formula & system & theory & remark & result \\
\hline
V_O–2H complex near the interface of a-SiO2 on a-InGaZnO4 & in the amorphous InGaZnO4, 0.8 Å away from interface 1 & r2SCAN & one site in one model; one charge is only metastable; the passivant doesn't stay bonded at the defect; includes a wider rearrangement of the stack; an unsure charge correction; its depth differs with its charge; the same calculation in HSE06 missed its lab check & (+4/+3) charge transition level above the VBM of amorphous InGaZnO4 3.38 eV; (+4/+2) charge transition level above the VBM of amorphous InGaZnO4 1.75 eV \\
defect complex of an oxygen vacancy and an added sulfur atom near the a-Al2O3/a-InGaZnO4 heterointerface & in the amorphous Al2O3, 0.6 Å away from interface 1 & r2SCAN & one site in one model; one charge is only metastable; the passivant doesn't stay bonded at the defect; includes a wider rearrangement of the stack; the same calculation in HSE06 missed its lab check & (+3/+2) charge transition level above the VBM of amorphous InGaZnO4 0.20 eV \\
Sn on Ga's site with added H near the interface of amorphous HfO2 on amorphous InGaZnO4 & 6.2 Å into the amorphous InGaZnO4 from interface 1 & HSE06 & one site in one model; one charge is only metastable; the glass itself may hold the carrier; this method missed its lab check & (+2/+1) charge transition level above the VBM of amorphous InGaZnO4 3.53 eV; (+2/0) charge transition level above the VBM of amorphous InGaZnO4 2.93 eV \\